Simulation summary

compound & symmetry & method & result \\
\hline
monoclinic Sn$_{2}$Ge$_{2}$Te$_{3}$Se & Pm, monoclinic & rev-vdW-DF2 & average distance between Se and its 3 nearest neighbours 2.635 Å; average distance between Te and its 3 nearest neighbours 2.936 Å \\
monoclinic Mo$_{3}$SeS$_{5}$ & Cm, monoclinic & PBE+D3(BJ) & average distance between Se and its 3 nearest neighbours 2.527 Å; average distance between S and its 3 nearest neighbours 2.399 Å \\
monoclinic In$_{4}$Te$_{2}$SeS & Pm, monoclinic & PBE+D3(BJ) & average distance between Se and its 3 nearest neighbours 2.670 Å; average distance between Te and its 3 nearest neighbours 2.838 Å \\
Sn2Ge2SeS2Te & Pm & rev-vdW-DF2 & average distance between Se and its 3 nearest neighbours 2.685 Å; average distance between S and its 3 nearest neighbours 2.579 Å \\
monoclinic BaSeO$_{3}$ & P2$_{1}$/m, monoclinic & PBEsol & average distance between Se and its 3 nearest neighbours 1.719 Å \\
La2OSeS & Pmn21 & PBEsol & average distance between Se and its 3 nearest neighbours 3.027 Å \\